Zr3V2Si3C [P63/mcm] by DFT (r2SCAN) => net magnetic moment μ 0.00 μB/atom
LiAlCr2V2O8 [Imm2] by r2SCAN+U => net magnetic moment μ 0.14 μB/atom
KCoGa6 [P4/mmm] by r2SCAN+rVV10 => net magnetic moment μ 0.00 μB/atom
Li2Ni23O24 [P2/m] by r2SCAN+U => net magnetic moment μ 0.00 μB/atom